First-principles data

formula; case; method; remark; areal density of contacts between titanium in the film and strontium in the electrode [per nm²]; d_min(Ti_film–Sr_electrode) [Å]; average Ti(film)–Sr(electrode) contact distance [Å]; areal density of contacts between lead in the film and strontium in the electrode [per nm²]; d_min(Pb_film–Sr_electrode) [Å]; average Pb(film)–Sr(electrode) contact distance [Å]
shorted capacitor with a tetragonal PbTiO3 (001) ferroelectric layer (P4mm) on SrRuO3(001) with SrO termination and under Al(001); 17 cation planes thick, ending in TiO2, cubic perovskite SrRuO3 and fcc Al strained to fit the film, abrupt single-domain model, polarized away from the top interface, reached by spontaneous reversal from the opposite polarity, at the interface that the polarization points toward; r²SCAN+rVV10; "not checked against measurements; an electrode reconstructed; the film reconstructed here"; 26.6; 3.45; 3.45; 6.6; 4.00; 4.00